Within transition-state theory on optB88-vdW//r2SCAN+rVV10, MoO2Cl2 adsorbed on a full inhibitor layer of acetic acid (bound by AcOH + OH* → C2H3O2* + H2O; 3.4 per nm²), less one molecule per cell, on a-SiO2 slab with 4.1 surface OH per nm² (lateral cell area: 1.45 nm²) (remark: not checked against measurements; one patch of a glass that a learned potential made; the slab has a lower form; with estimated vibrations) is found to have a Arrhenius activation energy of molecular desorption (400 °C) of 0.83 eV, a log10 of the rate constant of molecular desorption in s⁻¹ (250 °C) of 9.6, a log10 of the rate constant of molecular desorption in s⁻¹ (400 °C) of 11.4 and a log10 of the rate constant of molecular desorption in s⁻¹ (550 °C) of 12.5. Within transition-state theory on ωB97M-V//r2SCAN+rVV10, H2 adsorbed on amorphous Si3N4 with 4.3 NH2 and 4.3 NH per nm², carrying the product of Ru(chd)(CO)3 → Ru(chd)(CO)2* + CO (lateral cell area: 1.16 nm²) (remark: not checked against measurements; one patch of a glass that a learned potential made; the slab has a lower form) is found to have a Arrhenius activation energy of molecular desorption (250 °C) of 0.14 eV, a log10 of the rate constant of molecular desorption in s⁻¹ (150 °C) of 11.5, a log10 of the rate constant of molecular desorption in s⁻¹ (250 °C) of 11.8, a log10 of the rate constant of molecular desorption in s⁻¹ (350 °C) of 12.0 and a log10 of the rate constant of molecular desorption in s⁻¹ (450 °C) of 12.1. Triethylaluminium adsorbed on a full inhibitor layer of aniline (bound by aniline → C6H6N* + ½ H2; 2.0 per nm²), less one molecule per cell, on clean W(110) surface (lateral cell area: 1.48 nm²) was studied in transition-state theory on r2SCAN+rVV10 (remark: not checked against measurements; with estimated vibrations), where its Arrhenius activation energy of molecular desorption (250 °C) equals 2.59 eV, its log10 of the prefactor of molecular desorption in s⁻¹ (250 °C) equals 20.4, its log10 of the rate constant of molecular desorption in s⁻¹ (150 °C) equals -10.4, its log10 of the rate constant of molecular desorption in s⁻¹ (250 °C) equals -4.5 and its log10 of the rate constant of molecular desorption in s⁻¹ (350 °C) equals -0.5. RuO4 adsorbed on a full inhibitor layer of butylphosphonic acid (bound by BuPO3H2 → PC4H10O3* + ½ H2; 5.7 per nm²) on clean Ru(0001) surface (lateral cell area: 1.57 nm²) was studied in transition-state theory on optB88-vdW//r2SCAN+rVV10 (remark: not checked against measurements; each molecule is taken to wait as the bound ion; the adsorbed precursor is ionized, so this holds only at about one per cell; the reference layer relaxed to a lower form; with estimated vibrations), where its Arrhenius activation energy of molecular desorption (250 °C) equals 1.06 eV, its log10 of the rate constant of molecular desorption in s⁻¹ (150 °C) equals 2.7, its log10 of the rate constant of molecular desorption in s⁻¹ (250 °C) equals 5.2 and its log10 of the rate constant of molecular desorption in s⁻¹ (350 °C) equals 6.8.